Si vacancy near the interface of SiO$_2$ on the polar faces of 4H-SiC (model 4), in 4H-SiC, 6.4 Å from C-face SiO$_2$/4H-SiC(000$\bar{1}$) interface 2, site coordinated by 4 C / DFT (r2SCAN) (remark: one site in one model; shallow levels aren't counted; the defect moves or rebonds away from this site) / stable charge with the Fermi level at the VBM of 4H-SiC: 2 e / stable charge with the Fermi level at the CBM of 4H-SiC: -3 e